Calculated properties

r²SCAN, from the Fermi surface predicts that orthorhombic TiMoB in No. 63 has an average plasma frequency of 5.06 eV. r²SCAN+rVV10, from the Fermi surface gives CaSn2As2 in R-3m an average plasma frequency of 0.96 eV. r²SCAN, from the Fermi surface predicts that monoclinic Sc₈RuAg₂ in No. 12 has an average plasma frequency of 1.02 eV. r²SCAN, from the Fermi surface predicts that orthorhombic KPd₂Pb in No. 59 has an average plasma frequency of 4.26 eV. r²SCAN+rVV10, from the Fermi surface predicts that 1T-LiTiS2 in P-3m1 has an average plasma frequency of 2.53 eV. r²SCAN, from the Fermi surface gives Ni4Ge3Si in P21/m an average plasma frequency of 5.08 eV. r²SCAN, from the Fermi surface predicts that tetragonal V₃P in No. 86 has an average plasma frequency of 1.79 eV. r²SCAN, from the Fermi surface gives tetragonal Y₄RuIn₃ in No. 123 an average plasma frequency of 3.52 eV. r²SCAN, from the Fermi surface predicts that orthorhombic YPt₂Ge in No. 62 has an average plasma frequency of 2.68 eV. r²SCAN+rVV10, from the Fermi surface predicts that monoclinic Nb₂PdTe₆ in No. 12 has an average plasma frequency of 1.93 eV. r²SCAN, from the Fermi surface gives hexagonal LiCuGe in No. 187 an average plasma frequency of 6.83 eV. r²SCAN, from the Fermi surface gives hexagonal Ti₂GeN in No. 194 an average plasma frequency of 5.18 eV.